Formula; Symmetry; System; Method; Result
Ge₂Sc₂Te₅; P3̄m1; -; HSE03; "calculated max. energy gap near EF 0.980 eV; calculated electronic gap between occupied and empty levels 0.980 eV"
Al₃BAs₄; R3m; (112̄0) surface, film 5.8 angstroms in thickness; HSE06; calculated band-gap energy 0.50 eV